[G0W0 from r2SCAN (with r2SCAN's spin-orbit coupling added)] Hf2CN4 [P-3m1]: calculated lowest direct G₀W₀ quasiparticle gap including SOC = 4.02 eV, calculated energy difference between the lowest direct and fundamental quasiparticle gaps (G₀W₀ including spin–orbit coupling) = 0.29 eV
[G0W0 from r2SCAN (with r2SCAN's spin-orbit coupling added)] K4Hf5O12 [P-3m1]: calculated lowest direct G₀W₀ quasiparticle gap including SOC = 5.39 eV, calculated energy difference between the lowest direct and fundamental quasiparticle gaps (G₀W₀ including spin–orbit coupling) = 0.00 eV
[G0W0 from r2SCAN (with r2SCAN's spin-orbit coupling added)] AlIn2N3 [Cmc21]: calculated lowest direct G₀W₀ quasiparticle gap including SOC = 2.20 eV, calculated energy difference between the lowest direct and fundamental quasiparticle gaps (G₀W₀ including spin–orbit coupling) = 0.00 eV
[G0W0 from r2SCAN (with r2SCAN's spin-orbit coupling added)] ordered MoTe0.5Se1.5 [P3m1]: calculated lowest direct G₀W₀ quasiparticle gap including SOC = 1.16 eV, calculated energy difference between the lowest direct and fundamental quasiparticle gaps (G₀W₀ including spin–orbit coupling) = 0.13 eV